Calculations on LuThPt2 (Amm2) with r2SCAN yield a Lu-5d N(E_F) per eV per Lu atom of 0.70, a Lu-4f N(E_F) per eV per Lu atom of 0.002, a Th-6d N(E_F) per eV per Th atom of 0.95, a Th-5f N(E_F) per eV per Th atom of 0.28 and a Pt-5d N(E_F) per eV per Pt atom of 0.12.
With r2SCAN, we obtain for monoclinic In₄Au₂Sr₃ (#12) a Sr-4d N(E_F) per eV per Sr atom of 0.42, an Au-5d N(E_F) per eV per Au atom of 0.073, an In-5s N(E_F) per eV per In atom of 0.028 and an In-5p N(E_F) per eV per In atom of 0.59.
With r2SCAN, we obtain for monoclinic MoTa₅ (#10) a Ta-5d N(E_F) per eV per Ta atom of 0.91 and a Mo-4d N(E_F) per eV per Mo atom of 0.53.
With r²SCAN+rVV10, we obtain for cubic Ca₃RbCs₄Br₁₂ (#229) a Ca-3d N(E_F) per eV per Ca atom of 0.011 and a Br-4p N(E_F) per eV per Br atom of 1.28.
Calculations on TiMo3As4 (Pm) with r2SCAN yield a Ti-3d N(E_F) per eV per Ti atom of 1.00, a Mo-4d N(E_F) per eV per Mo atom of 1.01, an As-4s N(E_F) per eV per As atom of 0.015 and an As-4p N(E_F) per eV per As atom of 0.15.
With r2SCAN, we obtain for Ca2Ni2Zn15 (R-3m) a Ca-3d N(E_F) per eV per Ca atom of 0.54, a Ni-3d N(E_F) per eV per Ni atom of 0.56 and a Zn-3d N(E_F) per eV per Zn atom of 0.007.
With r2SCAN, we obtain for orthorhombic Al₄Ag₄La₃ (#71) a La-5d N(E_F) per eV per La atom of 1.31, a La-4f N(E_F) per eV per La atom of 0.099, an Ag-4d N(E_F) per eV per Ag atom of 0.078 and an Al-3p N(E_F) per eV per Al atom of 0.72.
Calculations on hexagonal Ag₂Mg₃Ca (#191) with r2SCAN yield a Ca-3d N(E_F) per eV per Ca atom of 0.55 and an Ag-4d N(E_F) per eV per Ag atom of 0.023.